According to harmonic transition-state theory on rev-vdW-DF2, cyclo[CCH(O)CH2CH2CHCHCH2CH2]_ad + O_ad → cyclo[CCH(O)CH2CH2CCHCH2CH2]_ad + OH_ad on the (111) surface of Ir (remark: this method missed its lab check on barriers) has a log10 of the forward rate constant in s⁻¹ (200 °C, per site at unit coverages) of -0.1, a log10 of the forward rate constant in s⁻¹ (300 °C, per site at unit coverages) of 2.3, a log10 of the forward rate constant in s⁻¹ (400 °C, per site at unit coverages) of 4.0 and a log10 of the backward rate constant in s⁻¹ (300 °C, per site at unit coverages) of -0.4.

At the RPBE//r2SCAN+rVV10 level, the removal of one surface atom as AlF3(g) on F-modified α-Al2O3(0001) with 15.3 nm⁻² bridge-bonded F, after 2:1 F-for-O substitution of 0.7 O nm⁻² (1.37 nm² slab cell) (remark: not checked against measurements; a rebuilt layer, which a real surface needn't reach; an upper bound) shows a removal energy (at the easiest site found, with any ligands taken from the surface) of 2.09 eV.

At the optB88-vdW//rev-vdW-DF2 level, CH3CH2CH3(ads) → CH3CHCH3(ads) + H(ads) on TiN(100) with mixed N/Ti termination (remark: the same calculation in rev-vdW-DF2 missed its lab check) shows an activation barrier from the adsorbed reactant of 1.52 eV and an energy of the transition state relative to the gas-phase reactant of 1.07 eV.

At the r2SCAN+rVV10 level, InMe3 adsorbed on amorphous HfO2 with 6.7 F per nm² (molecular adsorbate, areal density 0.84 nm⁻²) (remark: one small patch, and a learned potential made the glass; the surface is metastable, as it has a lower form) shows a net Bader charge on the adsorbate of 0.05 e and a vacuum level shift on adsorption of -0.30 eV.

At the PBEsol ΔSCF on r2SCAN+rVV10 geometries level, a surface Si atom (bonded to 3 Si and 4 Ti, and to C of the adsorbate; 0.1 Å above the adsorbate-free surface's top heavy atom) beside intact adsorbed pyrrole on clean (001) face of TiSi2 in the C54 structure (at a coverage of 0.64/nm²) (remark: its lab check passed, but had no case like this; the thin slab distorts; the surface is metastable, as it has a lower form) shows a core-level Si 2p3/2 binding energy (from the Fermi level, calibrated to one measured line) of 99.46 eV and a core-level Si 2p3/2 binding-energy shift (relative to the substrate's own line) of 0.30 eV.

According to r2SCAN, a Ga atom (bonded to 4 O; 2.50 Å from the defect) at interstitial H (charge +1; as a hydroxyl; nearest metals Zn at 2.4 Å, Ga at 2.4 Å, Ga at 2.5 Å, Ga at 2.5 Å and Zn at 2.6 Å) in amorphous In-Ga-Zn-O (In:Ga:Zn = 1:3:6) (remark: not checked against measurements; a learned potential made the glass; includes a lasting rearrangement of the glass; without the cell's charged background, about 0.2 eV higher per unit of positive charge; with the core hole its sign may differ) has an initial-state Ga 1s binding-energy shift (relative to its element's mean in the defect-free film) of 0.24 eV and an initial-state Ga 1s binding-energy shift (relative to the same atom without the defect) of -0.04 eV.

According to optB88-vdW//rev-vdW-DF2, CH3CH2CH2CH3 on the (0001) surface of ruthenium (remark: the same calculation in rev-vdW-DF2 missed its lab check on binding energies) has a harmonic free energy of adsorption at 10 Pa (200 °C) of 0.50 eV, a harmonic free energy of adsorption at 10 Pa (300 °C) of 0.73 eV and a harmonic free energy of adsorption at 10 Pa (400 °C) of 0.96 eV.

According to RPBE//r2SCAN+rVV10, initially bare Cu(100), after adsorbing 1.0 Br per nm² (1.01 nm² cell) (remark: r2SCAN+rVV10 missed its lab check on level shifts) has a work function of 4.40 eV and a change in work function from the unmodified surface of 0.05 eV.

According to HISS, a Co substitutional on Ga (Co_Ga) in wurtzite gallium nitride (N↑ − N↓ equivalent to 5 μB at q = +1 and 4 μB at q = 0) (remark: such values missed their lab check) has a relaxation energy (charge +1, from the geometry of charge 0) of 0.41 eV, a Huang Rhys factor (charge +1, from the geometry of charge 0) of 6.9, an effective phonon energy (charge +1, along the +1/0 configuration coordinate) of 49 meV, a relaxation energy (charge 0, from the geometry of charge +1) of 0.44 eV, a Huang Rhys factor (charge 0, from the geometry of charge +1) of 7.2 and an effective phonon energy (charge 0, along the +1/0 configuration coordinate) of 52 meV.

According to r2SCAN, a S substitutional on O (S_O) in InGaZnO4 (IGZO) (P2/m) (ordered-cation cell, O site, neighbours 1 Ga + 3 In, d_avg = 2.15 Å, M = 1 μB (q = +5), M = 0 μB (q = +4), metastable at q = +4) (remark: it has rearranged away from the named sites; one charge is never the lowest (negative U); an unsure charge correction; one charge would lose its carrier to a band; from an extrapolated curve; such barriers missed their lab check, and real ones can be far lower) has a classical capture barrier from the configuration-coordinate curves (electron capture at charge +5) of 0.18 eV, a Marcus capture barrier (electron capture at charge +5) of 0.35 eV and a Marcus capture barrier (hole capture at charge +4) of 0.68 eV.

At the HSE06 on r2SCAN geometries level, a Zn atom (bonded to 4 O at 1.97 to 2.06 Å) in amorphous Ga-Zn oxide (Ga:Zn = 1:2) (defect-free, quenched sample 2) (remark: such values missed their lab check; a learned potential made the glass) shows a quadrupole coupling C_Q of ⁶⁷Zn of 17.1 MHz.

At the transition-state theory on ωB97M-V//r2SCAN+rVV10 level, methanesulfonic acid adsorbed on amorphous Si3N4 with 4.3 NH2 and 4.3 NH per 100 Å² of surface (cell footprint 1.16 nm², gas pressure set to 10 Pa) (remark: not checked against measurements; one patch of a glass that a learned potential made; the slab has a lower form) shows a log10 of the equilibrium fractional coverage by the intact molecule, ignoring reactions (250 °C) of -3.6.

According to transition-state theory on r2SCAN+rVV10, tris(tert-butoxy)(hydroxy)silane adsorbed on SiOCH model surface of methylated a-SiO2 (2.8 Si-CH3/nm², 1.4 OH/nm²) (in-plane cell area 1.45 nm²) (remark: not checked against measurements; one patch of a glass that a learned potential made; the slab may have a lower form) has a Arrhenius activation energy of molecular desorption (250 °C) of 0.99 eV, a log10 of the prefactor of molecular desorption in s⁻¹ (250 °C) of 19.9, a log10 of the rate constant of molecular desorption in s⁻¹ (150 °C) of 8.2, a log10 of the rate constant of molecular desorption in s⁻¹ (250 °C) of 10.4, a log10 of the rate constant of molecular desorption in s⁻¹ (350 °C) of 11.9 and a log10 of the rate constant of molecular desorption in s⁻¹ (450 °C) of 13.0.

According to r2SCAN-D4//ωB97X-D3(BJ), the gas-phase dissociative electron attachment e⁻ + Se(vinyl)Cl → Se(vinyl) + Cl⁻ (remark: not checked against measurements) has a thermochemical threshold energy at 0 K of -1.03 eV.

At the harmonic transition-state theory on RPBE//rev-vdW-DF2 level, the dissociation of adsorbed CHNH into adsorbed CH and NH on the Si-terminated (112) surface of tetragonal MoSi2 (remark: the surface itself rearranges) shows a log10 of the backward rate constant in s⁻¹ (300 °C, per site at unit coverages) of -3.7.

According to r2SCAN, a Pd interstitial (Pd_i) in rutile titanium dioxide (P42/mnm) has a distance from the Pd atom to its nearest neighbour, O (charge +4) of 1.94 Å, a distance from the Pd atom to its nearest neighbour, O (charge +3) of 1.93 Å, a distance from the Pd atom to its nearest neighbour, O (charge +2) of 1.95 Å and a distance from the Pd atom to its nearest neighbour, O (charge 0) of 2.10 Å.